Computed values

crystal  space group  system  experimental value  method  computed direct band gap [eV]
BaSr2Ti3O9  P4/mmm  on the lattice of BaSr2Hf3O9  -  PBE0-1/3  4.614
monoclinic Al2NP  Cm, No. 8  -2% uniaxial strain parallel to [100]  -  sX-LDA  0.594
rhombohedral TlBiSTe  R3m, No. 160  lattice parameters set to KBiSTe values  -  DFT-HSE06  1.030
monoclinic InGaSSe2  Cc, No. 9  -  -  DFT-HSE06  2.458
hcp Ar  P63/mmc  at 2 GPa  Ar (fcc, Fm-3m) at ambient pressure: band gap = 14.2 eV  GW (G0W0@r2SCAN)  13.44
orthorhombic Al5PAs2Sb2  Imm2, No. 44  -  -  DFT-HSE06  1.587
rhombohedral Y2Te3  R-3c, No. 167  -  -  AM05  1.261
monoclinic Na2Li2SnO4  C2/m, No. 12  +3% uniaxial strain parallel to [100]  -  CAM-B3LYP  6.772